## bilayer of boron phosphide on MoSSe (S-Mo-Se from the bottom) sliding from AbA Bc to AbA Ca stacking, bottom-up stacking notation, uppercase anions, strained into a commensurate 1×1 cell
DFT (LDA) results
remark: not checked against measurements; the LDA lacks long-range dispersion
interlayer binding energy (in AbA Bc stacking): 14.04 meV/Å²

## antiparallel bilayer of GaSe-type InTe sliding from AbbA BaaB to AbbA CbbC stacking, stacking written from the bottom layer up, anion sites capitalized
optB86b-vdW results
remark: not checked against measurements; sensitive to the choice of valence shells
interlayer binding energy (in AbbA CbbC stacking): 18.59 meV/Å²
energy barrier for interlayer sliding away from AbbA CbbC stacking: 31.10 meV per unit cell
sliding barrier per area (out of AbbA CbbC stacking): 1.934 meV/Å²
ΔE_slide out of AbbA BaaB stacking: 20.72 meV per unit cell
peak interlayer shear stress (out of AbbA CbbC stacking): 394 MPa

## parallel bilayer of CdI2-type ZnBr2 on PtSe2 sliding from AbC AbC to AbC BcA stacking, bottom-up stacking notation, uppercase anions, strained into a commensurate 1×1 cell
optB86b-vdW results
remark: not checked against measurements; sensitive to the choice of valence shells
interlayer binding energy (in AbC BcA stacking): 18.68 meV/Å²
sliding barrier out of AbC BcA stacking: 15.07 meV per unit cell
sliding barrier per area (out of AbC BcA stacking): 1.258 meV/Å²
interlayer sliding barrier out of the AbC AbC stacking: 14.09 meV per unit cell
peak interlayer shear stress (out of AbC BcA stacking): 286 MPa

## monolayer SnSe2 on a polar monolayer of α-In2Se3-type In2S3, 1×1 on 1×1 cells, the polar layer strained to fit, the polar layer's dipole towards SnSe2, which lies on its fourfold side
rev-vdW-DF2 results
remark: not checked against measurements; sensitive to the choice of valence shells
interlayer binding energy E_b: 16.67 meV Å⁻²
d_int (distance between the layers' facing atomic planes): 2.980 Å

## few-layer MoS2 (5 layers, stacked AbA BaB AbA BaB AbA), stacking written from the bottom layer up, anion sites capitalized
rev-vdW-DF2 results
remark: not checked against measurements; this method probably binds layers somewhat too strongly
interlayer binding energy per unit area per interface: 22.77 meV Å⁻²

## 5-layer MoSe2 van der Waals homostructure with an AbA/BcB/CaC/AbA/BcB stacking pattern, stacking written from the bottom layer up, anion sites capitalized
optB86b-vdW results
remark: not checked against measurements; sensitive to the choice of valence shells
interlayer binding energy per unit area per interface: 24.98 meV Å⁻²

## SnS2-supported SnSSe layer (Se-Sn-S bottom to top) under the AbC AbC → AbC BcA sliding transition, bottom-up stacking notation, uppercase anions, strained into a commensurate 1×1 cell
DFT (LDA) results
remark: not checked against measurements; the LDA lacks long-range dispersion
interlayer binding energy for AbC AbC stacking: 11.83 meV Å⁻²

## 5-layer stack of BN in Ab Bc Ab Bc Cb stacking, stacking written from the bottom layer up, anion sites capitalized
rev-vdW-DF2 results
remark: not checked against measurements; this method probably binds layers somewhat too strongly
interlayer binding energy per unit area per interface: 21.27 meV Å⁻²

## PtS2-supported PtSSe layer (Se-Pt-S bottom to top) under the AbC AbC → AbC BcA sliding transition, bottom-up stacking notation, uppercase anions, strained into a commensurate 1×1 cell
DFT (LDA) results
remark: not checked against measurements; the LDA lacks long-range dispersion
interlayer binding energy for AbC AbC stacking: 17.58 meV Å⁻²

## a 4-layer stack of InSe in AbbA BccB CaaC AccA stacking, sites lettered from the bottom, anions in capitals
rev-vdW-DF2 results
remark: not checked against measurements; sensitive to the choice of valence shells
interlayer binding energy per unit area per interface: 15.75 meV Å⁻²

## a parallel bilayer of CdI2-type ZnBr2 on GaSe sliding from AbbA BcA to AbbA CaB stacking, sites lettered from the bottom, anions in capitals, strained to a common lattice
optB86b-vdW results
remark: not checked against measurements; sensitive to the choice of valence shells
interlayer binding energy (in AbbA BcA stacking): 17.54 meV/Å²
interlayer sliding barrier from the AbbA BcA stacking: 13.15 meV per unit cell
sliding barrier per area (out of AbbA BcA stacking): 1.075 meV/Å²
sliding energy barrier from AbbA CaB stacking: 12.01 meV per unit cell
peak interlayer shear stress (out of AbbA BcA stacking): 240 MPa

## HfS2-supported HfSSe layer (S-Hf-Se bottom to top) under the AbC AbC → AbC BcA sliding transition, bottom-up stacking notation, uppercase anions, strained into a commensurate 1×1 cell
optB86b-vdW results
remark: not checked against measurements; sensitive to the choice of valence shells
interlayer binding energy for AbC AbC stacking: 21.82 meV Å⁻²
interlayer sliding barrier out of the AbC AbC stacking: 28.24 meV per unit cell
energy barrier per unit area for interlayer sliding away from AbC AbC stacking: 2.461 meV Å⁻²
sliding barrier out of AbC BcA stacking: 3.13 meV per unit cell
interlayer shear strength τ_s out of AbC AbC stacking: 463 MPa

## antiparallel bilayer of GaSe-type AlSe on SnS2 sliding from AbC AccA to AbC BaaB stacking, bottom-up stacking notation, uppercase anions, strained into a commensurate 1×1 cell
optB86b-vdW results
remark: not checked against measurements; sensitive to the choice of valence shells
interlayer binding energy (in AbC AccA stacking): 19.65 meV/Å²
sliding energy barrier per cell from AbC AccA stacking: 18.66 meV per unit cell
areal sliding barrier from AbC AccA stacking: 1.565 meV Å⁻²
ΔE_s per unit cell, starting from AbC BaaB stacking: 11.78 meV per unit cell
maximum interlayer shear stress for sliding out of AbC AccA stacking: 337 MPa

## 4-layer stack of H-MoTe2 in AbA BcB CaC AbA stacking, stacking written from the bottom layer up, anion sites capitalized
rev-vdW-DF2 results
remark: not checked against measurements; sensitive to the choice of valence shells
interlayer binding energy per unit area per interface: 22.79 meV Å⁻²

## parallel bilayer of HfS2 sliding from AbC AbC to AbC BcA stacking, stacking written from the bottom layer up, anion sites capitalized
optB86b-vdW results
remark: not checked against measurements; this method probably binds layers somewhat too strongly
interlayer binding energy for AbC AbC stacking: 21.94 meV Å⁻²
interlayer sliding barrier out of the AbC AbC stacking: 28.06 meV per unit cell
energy barrier per unit area for interlayer sliding away from AbC AbC stacking: 2.483 meV Å⁻²
sliding barrier out of AbC BcA stacking: 3.14 meV per unit cell

## antiparallel bilayer of GaSe-type AlS on HfS2 sliding from AbC AccA to AbC BaaB stacking, bottom-up stacking notation, uppercase anions, strained into a commensurate 1×1 cell
rev-vdW-DF2 results
remark: not checked against measurements; this method probably binds layers somewhat too strongly
interlayer binding energy (in AbC AccA stacking): 18.00 meV/Å²
sliding energy barrier per cell from AbC AccA stacking: 19.04 meV per unit cell
areal sliding barrier from AbC AccA stacking: 1.705 meV Å⁻²
ΔE_s per unit cell, starting from AbC BaaB stacking: 6.60 meV per unit cell

## parallel MgCl2-on-PtS2 bilayer undergoing a sliding-induced stacking transition from AbC AbC to AbC BcA, bottom-up stacking notation, uppercase anions, strained into a commensurate 1×1 cell
DFT (LDA) results
remark: not checked against measurements; the LDA lacks long-range dispersion
interlayer binding energy for AbC AbC stacking: 7.92 meV Å⁻²

## MoS2/CuGaP2Se6 heterostructure (monolayer on polar monolayer), commensurate 2×2 on 1×1 cell with the polar layer strained, its dipole moment away from MoS2, contact on the side without Cu
rev-vdW-DF2 results
remark: not checked against measurements; sensitive to the choice of valence shells
interlayer binding energy E_b: 17.56 meV Å⁻²
d_int (distance between the layers' facing atomic planes): 3.340 Å

## bilayer of ZrSSe (Se-Zr-S from the bottom) on ZrSSe (S-Zr-Se from the bottom) sliding from AbC AbC to AbC BcA stacking, stacking written from the bottom layer up, anion sites capitalized
rev-vdW-DF2 results
remark: not checked against measurements; sensitive to the choice of valence shells
interlayer binding energy for AbC AbC stacking: 20.69 meV Å⁻²
interlayer sliding barrier out of the AbC AbC stacking: 38.60 meV per unit cell
energy barrier per unit area for interlayer sliding away from AbC AbC stacking: 3.233 meV Å⁻²
sliding barrier out of AbC BcA stacking: 2.74 meV per unit cell
interlayer shear strength τ_s out of AbC AbC stacking: 587 MPa

## bilayer of H-WSeTe (Se-W-Te from the bottom) sliding from AbA BcB to AbA CaC stacking, stacking written from the bottom layer up, anion sites capitalized
DFT (LDA) results
remark: not checked against measurements; the LDA lacks long-range dispersion
interlayer binding energy (in AbA BcB stacking): 13.98 meV/Å²

## bilayer of BiTeCl (Te-Bi-Cl from the bottom) on BiTeCl (Cl-Bi-Te from the bottom) sliding from AcB CaB to AcB AbC stacking, stacking written from the bottom layer up, anion sites capitalized
rev-vdW-DF2 results
remark: not checked against measurements; sensitive to the choice of valence shells
interlayer binding energy E_b: 16.71 meV Å⁻²
barrier height along the sliding path: 24.85 meV per unit cell
energy barrier per unit area for interlayer sliding: 1.589 meV Å⁻²
τ_max for interlayer sliding: 331 MPa

## AbbA CaaC AbbA CaaC AbbA-stacked GaSe film 5 layers thick, stacking written from the bottom layer up, anion sites capitalized
optB86b-vdW results
remark: not checked against measurements; sensitive to the choice of valence shells
interlayer binding energy per unit area per interface: 18.74 meV Å⁻²

## a 5-layer stack of WSe2 in AbA BcB CbC AcA CbC stacking, sites lettered from the bottom, anions in capitals
rev-vdW-DF2 results
remark: not checked against measurements; sensitive to the choice of valence shells
interlayer binding energy per unit area per interface: 22.63 meV Å⁻²

## van der Waals heterostructure of monolayer InSe on polar monolayer Al2Te3 (α-In2Se3 structure), commensurate 1×1 on 1×1 cell with the polar layer strained, its dipole moment away from InSe, contact on its octahedrally coordinated side
optB86b-vdW results
remark: not checked against measurements; sensitive to the choice of valence shells
interlayer binding energy E_b: 19.71 meV Å⁻²
d_int (distance between the layers' facing atomic planes): 3.170 Å